First-principles data

At the PBEsol level, a neutral Cu vacancy (site 1 of 2) in Cu4ZnAl3 [Pmma] (32-atom cell) shows a DOS near EF (about ±0.4 eV) of 0.229 states/eV per atom.

According to r²SCAN, a neutral He interstitial (He_i) in rhombohedral Y4Zn3In [R-3m, #166] (32 atoms per supercell) has a largest displacement magnitude among host-lattice atoms of 0.217 Å.

At the r²SCAN level, tetragonal TaWMo(100) [I4mm, #107] (12.7 Å slab) shows an E_vac − EF of 4.20 eV.

According to r²SCAN, S substituting for Si (S_Si) in orthorhombic Ca3SiO [Imma, #74] (1 in every 6 substituted) has a substitution energy E_sub of -0.53 eV.

According to r2SCAN-L, hexagonal Sc3Pt2Ag3 [P-62m, #189] has a volume per atom of 19.1 Å³/atom.

At the HSE06 level, tetragonal TaPt4(001) [I4/m, #87] (11.7 Å slab) shows an E_vac − EF of 5.06 eV.

At the PBEsol level, monoclinic Ir3Co4Ag [P2/m, #10] shows a DOS near EF (about ±0.4 eV) of 1.241 states/eV per atom, a DOS spin polarization near EF of -31.46 % and a maximum spin magnetic moment on a single atom of 1.842 Bohr magnetons.

At the r²SCAN level, Ga substituting for Ti in ZrTiSe3Te [P3m1] (1 in 4) shows a DOS near EF (about ±0.4 eV) of 0.199 states/eV per atom.

At the HSE12s level, a (110)-cut slab of TaNbVW (approx. thickness 11 Å, Ti instead of the outermost Nb) shows a DOS near EF (about ±0.2 eV) of 1.100 states/eV per atom.

According to PBEsol+DMFT, a neutral O vacancy (site 2 of 3) in Ni2P2O7 [C2/m] (33-atom cell) (remark: not the ground state) has a largest screened d-shell local moment in the paramagnetic phase of 1.907 Bohr magnetons and a largest instantaneous d-electron local moment of 1.932 Bohr magnetons.

At the EAM (force field) level, PtPd3 [I4/mmm] shows a volume per atom of 14.6 Å³/atom.

At the HSE06 level, monoclinic Zr2Ti3RuN6(010) [C2/m, #12] (4.6 Å slab) shows an E_vac − EF of 3.03 eV.